Calculated properties

BaWNF5 in Pna2_1, orthorhombic | HSE06 | heat of formation: -2.74 eV per atom
Ge4Te3S in R-3m, rhombohedral | r2SCAN+rVV10 | average volume per atom: 26.9 A^3/atom